Simulation summary

compound  space group  case  theory  energy relative to the unstrained cell [meV/atom]  uniaxial stress, positive in tension [GPa]
AlBN2  P-4m2  -4.5% uniaxial strain along [100], other dimensions held  PET-OMat-S (machine-learned potential)  32.79  -29.92